At the HSE06 on r2SCAN geometries level, the recoil ejection of HfF2 from the surface of fluorinated monoclinic HfO2(-111), with 18.3 F per nm², then modified (O replaced by 2 F: 2.3 per nm²) (kick along the outward normal to the group HfF2 as a whole, which has 5 Hf-F bonds to the surface and whose Hf lies 1.52 Å below the highest atom, 1.31 nm² cell at 0 K) (remark: not checked against measurements; may be of another electronic state than r2SCAN's) shows a single-point removal energy of neutral HfF$_{2}$ with no geometry optimization of 16.02 eV.

According to RPBE on r2SCAN geometries, the recoil ejection of SiF3 from the surface of H-terminated Si$_{0.5}$Ge$_{0.5}$(100)-(2×1) (one H per dimer atom) after addition of 4.9 HF per nm² (kick along the outward normal to the group SiF3 as a whole, which has 1 Si-Ge bond to the surface and whose Si lies 1.44 Å below the highest atom, 1.22 nm² cell at 0 K) (remark: not checked against measurements) has a single-point removal energy of neutral SiF$_{3}$ with no geometry optimization of 2.78 eV.

According to RPBE on r2SCAN geometries, the recoil ejection of SiF from the surface of β-Si3N4(0001) with 6.0 NH2 and 6.0 NH per nm², then modified (NH2 replaced by F: 0.7 per nm²) (kick along the outward normal to the group SiF as a whole, which has 3 Si-N bonds to the surface and whose Si lies 2.32 Å below the highest atom, 1.50 nm² cell at 0 K) (remark: not checked against measurements) has a single-point removal energy of neutral SiF with no geometry optimization of 11.81 eV.

According to DFT-r2SCAN, the recoil ejection of SiH2 from the surface of Si(110), with one H on each top Si atom, then modified (added H: 1.6 per nm²) (kick along the outward normal to the group SiH2 as a whole, which has 2 Si-Si bonds to the surface and whose Si lies 1.30 Å below the highest atom, 1.25 nm² cell at 0 K) (remark: this method missed its lab check on differences between elements' cohesive energies) has a single-point removal energy of neutral SiH$_{2}$ with no geometry optimization of 5.29 eV.

At the RPBE on r2SCAN geometries level, the recoil ejection of O from the surface of O-modified Ge(100) (1.6 O atoms/nm² added to the clean p(2×2) buckled-dimer surface) (kick along the outward normal to the O atom, which has 2 O-Ge bonds to the surface and lies 0.10 Å below the highest atom, 1.28 nm² cell at 0 K) (remark: the same calculation in r2SCAN missed its lab check on differences between elements' cohesive energies) shows a vertical dissociation energy for removing a neutral oxygen atom at fixed geometry of 5.69 eV.

At the DFT-r2SCAN level, the recoil ejection of MoCl from the surface of clean Mo(110) + 1.2 Cl/nm² (kick along the outward normal to the group MoCl as a whole with ligands that it shared with its neighbours, which has 10 Mo-Mo and 2 Cl-Mo bonds to the surface and whose Mo lies 1.92 Å below the highest atom, 0.84 nm² cell at 0 K) (remark: this method missed its lab check on differences between elements' cohesive energies) shows a single-point removal energy of neutral MoCl with no geometry optimization of 8.23 eV.

According to r2SCAN+rVV10 on r2SCAN geometries, the recoil ejection of Al from the surface of clean Al(111) + 4.8 O/nm² (kick along the outward normal to the Al atom, which has 8 Al-Al and 2 Al-O bonds to the surface and lies 0.70 Å below the highest atom, 0.83 nm² cell at 0 K) (remark: the same calculation in r2SCAN missed its lab check on differences between elements' cohesive energies) has a vertical dissociation energy for removing a neutral aluminum atom at fixed geometry of 6.40 eV.

According to DFT-r2SCAN, the recoil ejection of Mo from the surface of monolayer MoS$_{2}$ containing F_S substitutional defects at 1.4 nm⁻² (kick along the outward normal to the Mo atom, which has 5 Mo-S and 1 Mo-F bonds to the surface and lies 1.58 Å below the highest atom, 1.40 nm² cell at 0 K) (remark: not checked against measurements) has a vertical dissociation energy for removing a neutral molybdenum atom at fixed geometry of 11.69 eV.